Crystal	System	Method	Remark	Result
bare Ru(0001) surface	HfCl4 adsorbed on a full inhibitor layer of trimethoxy(propyl)silane (bound by Si(nPr)(OMe)3 → SiC6H15O3* + ½ H2; 1.9 per nm²), 1.57 nm² surface unit cell, gas-phase pressure of 10 Pa	transition-state theory on r2SCAN+rVV10	not checked against measurements; with estimated vibrations	lg θ_eq for molecular adsorption at 250 °C, with no reactions considered -4.6
antiparallel bilayer of PtS2 on GaS midway between AbbA BaC and AbbA CbA stacking	atomic planes listed from the bottom, A/B/C for anions, layers strained to share one in-plane unit cell	rev-vdW-DF2	not checked against measurements; sensitive to the choice of valence shells	ΔE_stack w.r.t. AbbA BaC 12.24 meV per unit cell; vertical separation between the closest atomic planes of neighboring layers 3.122 Å